MoReS2Te2(110) surface (space group Imm2), thickness t = 15.0 Å by RPBE (remark: doubtful: it includes the strain energy of another functional's geometry) -> surface energy γ 0.3 J m-2